Calculated properties

Within r2SCAN molecular dynamics, the recoil ejection of HCl from the surface of hydroxylated monoclinic HfO$_2$(-111) surface (terminal OH 2.3 nm⁻², bridging OH 2.3 nm⁻²) after adding HCl at 6.1 nm⁻² (outward-normal kick to the whole HCl, not covalently bound to the surface, Cl topmost, 1.31 nm² surface cell at 0 K) (remark: not checked against measurements) is found to have an estimated asymptotic outward kinetic energy of HCl for an initial recoil energy of 0.3374 eV of 0.01 eV, an estimated asymptotic outward kinetic energy of HCl for an initial recoil energy of 0.4975 eV of 0.17 eV and an estimated asymptotic outward kinetic energy of HCl for an initial recoil energy of 0.8292 eV of 0.50 eV.
The recoil ejection of HCl from the surface of reconstructed amorphous Al$_2$O$_3$ with OH, plus 7.2 HCl per nm² (outward-normal kick to the whole HCl, not covalently bound to the surface, Cl topmost, 1.11 nm² surface cell at 0 K) was studied in r2SCAN molecular dynamics (remark: not checked against measurements; a learned potential made the glass), where its estimated asymptotic outward kinetic energy of HCl for an initial recoil energy of 0.4866 eV equals 0.18 eV and its estimated asymptotic outward kinetic energy of HCl for an initial recoil energy of 0.811 eV equals 0.50 eV.